DFT results

Calculations on Ag6AsNO8 [P23] with r²SCAN (remark: doubtful: it includes the strain energy of another functional's geometry) yield an alloy formation enthalpy from the P-43n parent compounds Ag3AsO4 and Ag3NO4 of 14.45 meV per atom.